DFT results

transition-state theory with Eckart tunneling on PBE0-D3(BJ)//ωB97X-D3(BJ) predicts that the gas-phase reaction HN(CH3)2 + Si(NH2)(OSiH3)3 → NH3 + Si(OSiH3)3(N(CH3)2) (second reactant: a molecular model of an amino group on oxide; surface modeled: silicon oxynitride) (remark: not checked against measurements; part of the path wasn't followed, so the barrier may be higher) has a log₁₀ of the rate coefficient in cm³ molecule⁻¹ s⁻¹ at 100 °C in the high-pressure limit of -28.0, a log₁₀ of the rate coefficient in cm³ molecule⁻¹ s⁻¹ at 200 °C in the high-pressure limit of -25.7, a log₁₀ of the rate coefficient in cm³ molecule⁻¹ s⁻¹ at 300 °C in the high-pressure limit of -24.1 and a log₁₀ of the rate coefficient in cm³ molecule⁻¹ s⁻¹ at 400 °C in the high-pressure limit of -23.0.

r²SCAN gives a Si dangling bond (backed by one Ge, one O and one Si) with P in place of the Si near the interface of HfO2/SiO2 on Si0.75Ge0.25(001) strained to Si (0.6 Å into the Si0.75Ge0.25 from interface 1, the upper (001) face of Si0.75Ge0.25 against SiO2) (remark: one site in one model; not checked against measurements) a passivation reaction energy (negative if exothermic) exchanging atoms with black P and Si (Fermi level at mid-gap of Si0.75Ge0.25) of -0.20 eV.

BEEF-vdW on rescaled rev-vdW-DF2 geometries gives Hf in place of one Si atom 3.0 Å below the Co/Si-terminated CoSi(100) surface (remark: the same calculation in rev-vdW-DF2 missed its lab check on pure metals) an energy of segregation from the corresponding site 4.4 Å deep to this site (negative if favorable) of -0.12 eV.

optB88-vdW//rev-vdW-DF2 gives Al(CH$_3$)$_3$* on Ru(10$\bar{1}$5) (remark: the same calculation in rev-vdW-DF2 missed its lab check; some starts fell apart, so it may be short-lived) an adsorption energy E$_{ads}$ (negative = bound) of -2.61 eV and a formation energy w.r.t. Al(s) + CH$_4$(g) + H$_2$(g) of -0.79 eV.